First-principles data

* film of cubic GeTe(110) on SiO$_{2}$(110) (I-42d), coincidence cell 2: r2SCAN+rVV10 with HSE06 band edges E$_{v}$(GeTe) - E$_{v}$(SiO$_{2}$) 4.63 eV, E$_{c}$(GeTe) - E$_{c}$(SiO$_{2}$) -2.91 eV
* hexagonal TiB$_{2}$(0001)/rhombohedral Ca$_{2}$Pt$_{3}$O$_{8}$(0001) Schottky contact: r2SCAN+rVV10 with HSE06 band edges (remark: this method failed a lab check: a barrier's change between two metals on one substrate) E$_{c}$ − E$_{F}$ at the interface 1.63 eV, E$_{F}$ − E$_{v}$ at the interface 1.33 eV
* Sb(0001) on SiO2(0001) (quartz structure): r2SCAN+rVV10 interfacial distance 3.45 Å
* orthorhombic FeAl$_{6}$(100) on top of tetragonal Ba$_{2}$SnO$_{4}$(001): r2SCAN+rVV10 (remark: this method failed a lab check: work of separation) work of interfacial separation 1.02 J/m^2
* tetragonal Sn(100) on top of cubic BaZrO$_{3}$(110): r2SCAN+rVV10 (remark: this method failed a lab check: work of separation) work of interfacial separation 0.791 J/m^2
* amorphous SiO$_{2}$/HfO$_{2}$ with a mixed-oxide dipole layer (75% Ba, 25% Pa): DFT-r2SCAN (remark: a learned potential made the glass) threshold voltage shift ΔV$_{th}$ -0.950 V, additional thickness 3.20 Å, excess energy per cation over the crystalline oxide -1.20 eV
* orthorhombic Ga1 O6 Y3 (No. 36): DFT-r2SCAN net magnetic moment μ 0.00 μ_B/atom
* body-centered cubic W(110) on top of L12-ordered CuAu$_{3}$(110): r2SCAN+rVV10 work of interfacial separation 3.94 J/m^2, shortest nearest-neighbour distance across the interface 2.62 Å, interfacial contact potential -0.321 eV
* tetragonal TaMoN(001)/MoSi2-type OsAl$_{2}$(001) Schottky contact: r2SCAN+rVV10 with HSE06 band edges (remark: this method failed a lab check: a barrier's change between two metals on one substrate) E$_{c}$ − E$_{F}$ at the interface 0.440 eV, E$_{F}$ − E$_{v}$ at the interface 0.594 eV
* orthorhombic calcium hafnium oxide: DFT-r2SCAN net magnetic moment μ 0.00 μ_B/atom
* MgPSe3 on MoSTe: HSE06 with r2SCAN's spin-orbit shift computed E$_{g}$(MoSTe) 1.49 eV, computed E$_{g}$(MgPSe$_{3}$) 3.04 eV
* cubic Rb$_{2}$O(110) on top of hexagonal CdSe(10-10): r2SCAN+rVV10 work of interfacial separation 0.786 J/m^2, shortest nearest-neighbour distance across the interface 2.08 Å, interface dipole -2.54 eV
* cubic BeSe(100) on top of scheelite-type CaWO$_{4}$(001): r2SCAN+rVV10 work of interfacial separation 1.35 J/m^2, shortest nearest-neighbour distance across the interface 1.64 Å, interface dipole 1.23 eV
* Al$_{0.9375}$Ga$_{0.0625}$N/Al$_{0.375}$Ga$_{0.625}$N interface (substrate: AlN(0001)): HSE06+SOC E$_{c}$(Al$_{0.375}$Ga$_{0.625}$N) - E$_{c}$(Al$_{0.9375}$Ga$_{0.0625}$N) -0.836 eV, computed E$_{g}$(Al$_{0.9375}$Ga$_{0.0625}$N) 5.47 eV, computed E$_{g}$(Al$_{0.375}$Ga$_{0.625}$N) 4.13 eV
* rhombohedral Hf7 O16 Sr2 (No. 148): DFT-r2SCAN net magnetic moment μ 0.00 μ_B/atom
* C2/c Nb2O5(100) on Pmc21 InGaN2(010) [wurtzite (10-10)]: r2SCAN+rVV10 work of interfacial separation 1.28 J/m^2, shortest nearest-neighbour distance across the interface 2.11 Å, interface dipole 1.21 eV
* wurtsalt ZnZrN$_{2}$: DFT-r2SCAN density 6.24 g cm⁻³, energy relative to the most stable decomposition products -57 meV per atom, cohesive energy per atom 5.31 eV/atom
* SnO/MoTe$_{2}$ heterobilayer: HSE06 with r2SCAN's spin-orbit shift computed E$_{g}$(MoTe$_{2}$) 1.37 eV, computed E$_{g}$(SnO) 3.96 eV
* cubic antiperovskite Sr$_{3}$BiN(100) on top of orthorhombic InGaN$_{2}$(010) [wurtzite (10-10)]: r2SCAN+rVV10 work of interfacial separation 1.75 J/m^2, shortest nearest-neighbour distance across the interface 2.24 Å, interface dipole -2.23 eV
* body-centered cubic Mo(110) on top of trigonal CaMg$_{2}$Sb$_{2}$(0001), coincidence cell 2: r2SCAN+rVV10 shortest nearest-neighbour distance across the interface 2.69 Å, interface dipole 1.98 eV
* HfSSe/MoSeTe heterobilayer: HSE06 with r2SCAN's spin-orbit shift (remark: unreliable, as it has next to no gap) computed E$_{g}$(MoSeTe) 1.59 eV, computed E$_{g}$(HfSSe) 1.41 eV
* GaSb/In$_{0.3125}$Al$_{0.25}$Ga$_{0.4375}$As$_{0.3125}$Sb$_{0.6875}$ interface (substrate: AlAs$_{0.25}$Sb$_{0.75}$(001)): HSE06+SOC E$_{c}$(In$_{0.3125}$Al$_{0.25}$Ga$_{0.4375}$As$_{0.3125}$Sb$_{0.6875}$) - E$_{c}$(GaSb) -0.157 eV, E$_{v}$(GaSb) - E$_{v}$(In$_{0.3125}$Al$_{0.25}$Ga$_{0.4375}$As$_{0.3125}$Sb$_{0.6875}$) 0.227 eV, computed E$_{g}$(GaSb) 0.650 eV, computed E$_{g}$(In$_{0.3125}$Al$_{0.25}$Ga$_{0.4375}$As$_{0.3125}$Sb$_{0.6875}$) 0.720 eV
* P-3m1 PdTe2(0001) on Fm-3m Cs2TeCl6(111): r2SCAN+rVV10 shortest nearest-neighbour distance across the interface 3.66 Å, interface dipole 0.256 eV
* cubic YPd$_{3}$(110)/rhombohedral Ba$_{3}$Nb$_{2}$O$_{8}$(01-12) Schottky contact, coincidence cell 2: r2SCAN+rVV10 with HSE06 band edges (remark: this method failed a lab check: a barrier's change between two metals on one substrate) E$_{c}$ − E$_{F}$ at the interface 1.53 eV, E$_{F}$ − E$_{v}$ at the interface 4.66 eV